Simulation summary

MGGAC run on Ta5Ga3, (100)-oriented film, about 10 Å thick finished: work function = 4.56 eV
optB88-vdW run on L12 TaRh3, Mo atom occupying a Rh lattice site, 1 in 24 finished: density of states within about 0.4 eV of the Fermi level = 0.650 states/eV per atom
HSE06 run on SrCaMg4As2P2 in Cmmm, orthorhombic finished: computed band gap = 0.95 eV
PBEsol+DMFT run on MgLaNi2As2(10-10) surface in P-3m1, trigonal, 10.7 Å film finished: largest lasting moment of a d shell in the paramagnet = 0.133 μB, largest instantaneous moment of a d shell = 0.965 μB, mass enhancement of the quasiparticles = 1.308
MACE-MPA-0 (machine-learned potential) run on Ag2In3 in C2/m, monoclinic finished: lowest optical phonon at the zone centre (negative if imaginary) = 40.72 cm⁻¹
r²SCAN run on Ga3AlAs4 in P2_1, monoclinic finished: lattice constant a = 6.963 Å, lattice constant b = 6.962 Å, lattice constant c = 6.965 Å
r2SCAN+SOC run on LaAg2Zn2(100) surface in I4/mmm, tetragonal, 6.4 Å film finished: surface energy = 0.99 J/m²
HISS run on GeTe in P4/m, (110) surface, 13.8 Å film finished: computed band gap = 0.29 eV [measured: bulk GeTe (R3m): optical gap = 0.5 eV]
HSE06 run on Y5Ru4Ni in P4/mmm, (101) surface, 6.6 Å film finished: computed band gap = 0.00 eV
MS0 run on Cs5Hg19 in I4/m, tetragonal, Au atom occupying a Hg lattice site (4-fold site), 1 in 19 finished: density of states within about 0.4 eV of the Fermi level = 0.354 states/eV per atom
PBEsol run on VRuO3(010) surface in P-1, triclinic, 16.9 Å film finished: net moment = 0.12 μB per atom
r²SCAN run on Al8C3N4 in R-3m, rhombohedral finished: lattice constant a = 3.213 Å, lattice constant c = 55.36 Å [measured: a = 3.211, c = 55.08 Å (X-ray diffraction)]